Calculated properties

According to PBE0-D3(BJ)/SMD//B3LYP-D4, aqueous-phase rupture of the Zr–N linkage in ZrF3-NH2, a molecular model of surface-oxidised zirconium nitride, by water alone (3 further explicit waters, in pure water, hydrolysis) (remark: this method missed its lab check; includes the metal's uptake of water; the metal may hold too few waters) has a Gibbs free energy of the reactant complex relative to the separated reactants at 25 °C of -134.4 kJ mol⁻¹, a free energy barrier to Zr–N bond breaking measured from the isolated reactants at 25 °C of -81.2 kJ mol⁻¹ and a Gibbs free energy change from the separated reactants to the product complex at 25 °C of -132.8 kJ mol⁻¹. According to RPBE//r²SCAN+rVV10, the reaction Sn* + 4 F* + CF3COOH(g) → Sn vacancy + SnF3(CF3COO)(g) + HF(g) at a top Sn atom (originally bonded to 6 F) on (001) surface of SnF4 (1.65 nm² cell) (remark: r2SCAN+rVV10 missed its lab check on which materials etch) has an energy of the overall reaction per atom removed of 1.58 eV. According to ωB97M-V//r²SCAN+rVV10, the reaction Hf* + 4 F* + Al(CH3)3(g) → Hf vacancy + HfF3(CH3)(g) + AlF(CH3)2(g) at a top Hf atom (originally bonded to 6 F) on (-111) surface of HfF4 (1.78 nm² cell) (remark: r2SCAN+rVV10 missed its lab check on which materials etch) has an energy of the overall reaction per atom removed of 3.04 eV. According to HISS, interstitial Ag (Ag_i) in alpha-Al2O3 (net spin 0 μB at charge +1 and 1 μB at charge 0) (remark: the same atoms are lower as another defect; one charge is never the lowest (negative U); this method missed its lab check) has a (+1/0) level relative to the valence band maximum of 7.67 eV and a (+1/0) level's depth below the conduction band minimum of 1.77 eV. According to rev-vdW-DF2//r²SCAN+rVV10, WCl5 on mono-Cl-terminated Ge(100)-(2×1), both dimer atoms carrying one Cl each (coverage 0.78 per nm², intact) (remark: not checked against measurements) has a binding energy to the surface (negative if bound) of -0.37 eV. According to DFT-HSE06, Ge-site Tc (Tc_Ge) in rutile GeO2 in P42/mnm (charge +2, spin 1/2, about D2h symmetry, nucleus: Tc with 6 O at 1.88 Å, part of the defect and with the most spin) has a net unpaired spin inside the atomic Voronoi polyhedron of 0.846 electrons, a local s-channel spin population (PAW-sphere projection) of 0.006 electrons, an integrated p spin density inside the atomic PAW sphere of 0.004 electrons, a N_d↑ − N_d↓ in the atom's PAW sphere of 0.829 electrons and a N_f↑ − N_f↓ in the atom's PAW sphere of 0.002 electrons. At the DLPNO-CCSD(T)/CBS//B3LYP-D4 plus ωB97M-V/SMD solvation level, H3PO4 + Al(OH)2(NH2)(H2O) → NH3 + P(O)(OH)2(OAl(OH)2(H2O)) in aqueous solution (undissociated molecules at 1 mol/L in pure water, no explicit solvent) (remark: checked against only a few measurements) shows a free energy of reaction ΔG_r (T = 25 °C) of -13.6 kJ mol⁻¹. According to r²SCAN on HSE06 geometries, Hf-site Mn (Mn_Hf) in hafnon (HfSiO4) (charge +2, spin 5/2, about Cs symmetry, nucleus: O with 1 Si at 1.72 Å and 1 Mn at 2.07 Å, 2.07 Å from the atom with the most spin) has a net unpaired spin inside the atomic Voronoi polyhedron of 0.628 electrons. At the PBE0-D3(BJ)/SMD//B3LYP-D4 level, the aqueous cleavage of the Si-O bond of Si(OSi(OH)3)2F-OSi(OH)3 (a cluster model of SiO2) by OH⁻ (3 further explicit waters, etchant at 1 mol/L, an alternative to the lowest path found, associative path) (remark: this method missed its lab check) shows a Gibbs energy of activation at 25 °C taken as the largest increase from the reactants or any preceding minimum of 62.1 kJ mol⁻¹. At the harmonic transition-state theory on RPBE//rev-vdW-DF2 level, the surface reaction CH3CH(CH3)OH* → CH3CH(CH2)OH* + H* on the (0001) face of ruthenium at an initial methylcyclopentadienyl (MeCp) coverage of 1.9 nm⁻² (1.59 nm² cell) (remark: may be too fast, as any rise to the separated fragments isn't counted; the reactant is unbound in this method, so this means little) shows a base-10 logarithm of the forward reaction rate constant in s⁻¹ at 200 °C of 1.1, a base-10 logarithm of the forward reaction rate constant in s⁻¹ at 300 °C of 3.0 and a base-10 logarithm of the forward reaction rate constant in s⁻¹ at 400 °C of 4.4. According to HSE06 ΔSCF on r²SCAN geometries, a Zn atom (with a share of the trapped electrons; neighbours O at 2.03, 2.04 and 2.07 Å; nearest metal In at 2.64 Å; 5.49 Å from the defect) at interstitial H (charge -1; as a hydroxyl; nearest metals Ga at 2.6 Å, Ga at 2.7 Å, In at 2.9 Å, Ga at 3.0 Å and Ga at 3.4 Å) in amorphous InGaZnO4 (a-InGaZnO4) (remark: not checked against measurements; a learned potential made the glass; metals trap two of the electrons, and in HSE06 such forms are almost never as stable as charge +1; includes a lasting rearrangement of the glass; without the cell's charged background, about 0.2 eV higher per unit of positive charge) has a Zn 2p XPS binding energy shift vs. the mean over Zn atoms in the defect-free film of 0.32 eV. At the r²SCAN on HSE06 geometries level, a defect pair of O-site C and Hf-site Sr (C_O–Sr_Hf) in monoclinic HfO2 in P21/c (charge -1, spin 1/2, on the O site with 3 Hf at a mean 2.08 Å, about C1 symmetry, nucleus: O with 3 Hf at 2.06 to 2.09 Å, 2.75 Å from the atom with the most spin) shows a C_Q(¹⁷O) of 0.83 MHz and a net unpaired spin inside the atomic Voronoi polyhedron of 0.032 electrons. At the DFT-r2SCAN level, defect complex of N_O and F near the interface of amorphous HfO2 on amorphous In2O3 (5.5 Å into the amorphous In2O3 from interface 1) (remark: one site in one model; includes a wider rearrangement of the stack; an unsure charge correction; its depth differs with its charge; not checked against measurements) shows a binding energy relative to interstitial F 5.8 Å into amorphous In2O3, bound positive, Fermi level at the amorphous In2O3 valence band edge of 1.04 eV and a binding energy relative to interstitial F 5.8 Å into amorphous In2O3, bound positive, midgap Fermi level of amorphous In2O3 of 1.04 eV. According to HSE06 (partly with r²SCAN force constants) + T-matrix and Boltzmann transport, Al on C's site in 4H-SiC in P63mc (4H polytype, hexagonal (h) C site, charge +3, 2 unpaired electrons, Al relaxed off the site, like an interstitial beside a vacancy, no free-carrier scattering, 1e20 defects/cm³) (remark: the same calculation in r2SCAN missed its lab check on dopants that give free carriers; the defect's scattering is probably a little low; leaves out scattering by the defect's spin or reorientation; from a small supercell, whose images affect the defect strongly) has a mean phonon relaxation rate due to defect scattering at 2 THz of 1.1 ns⁻¹, a mean phonon relaxation rate due to defect scattering at 3 THz of 7.7 ns⁻¹, a mean phonon relaxation rate due to defect scattering at 4 THz of 51 ns⁻¹, a mean phonon relaxation rate due to defect scattering at 6 THz of 310 ns⁻¹, a mean phonon relaxation rate due to defect scattering at 8 THz of 210 ns⁻¹ and a mean phonon relaxation rate due to defect scattering at 12 THz of 190 ns⁻¹. At the DFT-PBEsol level, Zr at the [001] Σ13 (510) symmetric tilt grain boundary in fcc Cu (one solute atom per 0.98 nm²) (remark: the same calculation in r2SCAN missed its lab check) shows a solute binding energy at the most stable site relative to a substitutional site in bulk Cu, negative if bound of -1.83 eV. At the ωB97M-V//ωB97X-D3(BJ) level, the gas-phase dissociation CoCp(CO)(CNMe)⁺ → CoCp(CNMe)⁺ + CO (CNMe: methyl isocyanide) (remark: not checked against measurements; far from the other functionals; the double hybrid and the other functionals disagree) shows a reaction energy for dissociation at 0 K of 1.18 eV. According to DFT-r2SCAN, GaP in F-43m (in shear on (111) along [11-2], other stresses relaxed) has a deformation energy (21% strain in shear) of 107.8 meV/atom, a deformation energy (24.5% strain in shear) of 140.9 meV/atom, a deformation energy (28% strain in shear) of 176.3 meV/atom, a deformation energy (31.5% strain in shear) of 213.2 meV/atom, a deformation energy (35% strain in shear) of 251.1 meV/atom and a deformation energy (38.5% strain in shear) of 289.6 meV/atom. According to harmonic transition-state theory on RPBE//rev-vdW-DF2, dissociation of adsorbed cyclo[C(CH3)CH2CH2CH2CH2] into cyclo[C(CH3)CH2CH2CH2CH]* and H* on Hf/N-terminated HfN(100) has a base-10 logarithm of the forward reaction rate constant in s⁻¹ at 200 °C of 1.9, a base-10 logarithm of the forward reaction rate constant in s⁻¹ at 300 °C of 4.0, a base-10 logarithm of the forward reaction rate constant in s⁻¹ at 400 °C of 5.4 and a base-10 logarithm of the per-site reverse rate constant in s⁻¹ at 300 °C and unit coverages of 3.9. At the transition-state theory on HSE06-D3(BJ)//r²SCAN+rVV10 level, the reaction O-InCl2* + H2O → O-InCl(OH)* + HCl (co-reactant's ligand exchange; following O-H* + InCl3 → O-InCl2* + HCl; the grafted In is bonded to one O and one OH of the surface) on hydroxylated rutile SnO2(110) with terminal OH at 4.7 nm⁻² and bridging OH at 4.7 nm⁻² (1.29 nm² cell) (remark: r2SCAN+rVV10 missed its lab check on barriers; sensitive to the slab's thickness; the products lie above the transition state) shows a log10(rate/s⁻¹) per free site from the gas at 1 Torr, 200 °C of 0.0, a log10(rate/s⁻¹) per free site from the gas at 1 Torr, 300 °C of 0.3, a log10(rate/s⁻¹) per free site from the gas at 1 Torr, 400 °C of 0.5, a log10 k (s⁻¹) for barrier crossing from the adsorbed state, 100 °C of -1.2, a log10 k (s⁻¹) for barrier crossing from the adsorbed state, 200 °C of 1.7 and a log10 k (s⁻¹) for barrier crossing from the adsorbed state, 300 °C of 3.6. At the r²SCAN+rVV10//rev-vdW-DF2 level, the reaction Cu(cod)* → Cu(cyclo[CCH2CH2CHCHCH2CH2CH])* + H* on Al/Cu-terminated θ-CuAl2(101) (cod: 1,5-cyclooctadiene) (remark: this method puts whole depositions too far uphill) shows a reaction energy at infinite separation of the adsorbed species of -0.12 eV. According to r²SCAN ΔSCF, an O atom (of a hydroxyl; neighbours Ga at 1.83 Å (which has 4 O), Zn at 2.11 Å (5 O), In at 2.47 Å (4 O); H at 1.015 Å; 1.02 Å from the defect) at interstitial H (charge -1; as a hydroxyl; nearest metals Ga at 2.3 Å, Zn at 2.6 Å, Ga at 2.6 Å, In at 2.8 Å and In at 2.8 Å) in amorphous indium gallium zinc oxide with an atomic ratio of In:Ga:Zn = 2:1:3 (remark: a learned potential made the glass; metals trap two of the electrons, and in HSE06 such forms are almost never as stable as charge +1; includes a lasting rearrangement of the glass; without the cell's charged background, about 0.2 eV higher per unit of positive charge) has an O 1s XPS binding energy shift vs. the mean over O atoms in the defect-free film of 0.82 eV. At the DFT-r2SCAN level, Ru on In's site in bixbyite In2O3 in Ia-3 (on the In site with 6 O neighbours at a mean 2.18 Å, net spin 2 μB at charge +1 and 1 μB at charge 0) (remark: one charge would lose its carrier to a band; the host also self-traps holes; such energies were too low in their lab check) shows an E_em^vert (h⁺ capture, initial q = 0) of 1.37 eV. At the DFT-r2SCAN level, an O atom (bonded to 3 In and 1 Zn; 3.40 Å from the defect) at an O vacancy with two H 4.3 Å away (charge 0; as two H on metals; the missing O was bonded to 4 In; the metals nearest to the vacant site are In at 2.2 Å, In at 2.7 Å, In at 2.7 Å, In at 2.9 Å and Zn at 3.0 Å) in amorphous In-Zn-O with In:Zn = 1:2 (remark: not checked against measurements; a learned potential made the glass; includes a lasting rearrangement of the glass; with the core hole its sign may differ) shows an initial-state O 1s core-level binding energy shift relative to the O average in the defect-free film of 0.41 eV and an initial-state O 1s core-level binding energy shift relative to the same atom in the defect-free structure of 0.12 eV. At the rev-vdW-DF2 level, a single palladium adatom supported on monolayer SnS2 in the 1T phase (remark: the same calculation in r2SCAN+rVV10 missed its lab check on barriers) shows a hopping diffusion barrier E_hop along the lowest-barrier direction of 0.912 eV.